When Al(NMe2)3 adsorbed on α-cristobalite SiO2(101) with 4.9 single silanols per nm² (associative (non-dissociative) adsorption at 0.61 nm⁻²) is calculated with r2SCAN+rVV10 (remark: at best metastable, as a reacted form is lower in r2SCAN+rVV10), the minimum Al-O distance between adsorbate Al and surface O is 1.93 Å, the shortest O-H···N hydrogen bond length, from surface H to acceptor N is 1.52 Å, the largest Δr(Al–N) upon adsorption is 0.079 Å and the largest Δr(C–N) upon adsorption is 0.025 Å.